{"compound": "RbK2Cu2Cl6", "space_group": "C2/m", "method": "r2SCAN+U+rVV10", "magnitude of CQ(K) [MHz]": 0.779, "highest K NQR frequency [MHz]": 0.406, "electric field gradient Vzz at Cu [×10²¹ V/m²]": -4.25, "copper electric field gradient (EFG) asymmetry parameter": 0.57, "magnitude of CQ(Cu) [MHz]": 22.6, "highest Cu NQR frequency [MHz]": 11.9}
{"compound": "Ba2Cu3RhF12", "space_group": "R-3m", "method": "r2SCAN+U", "magnitude of CQ(Cu) [MHz]": 8.28, "highest Cu NQR frequency [MHz]": 4.54, "electric field gradient Vzz at Rh [×10²¹ V/m²]": -3.49, "rhodium electric field gradient (EFG) asymmetry parameter": 0.00}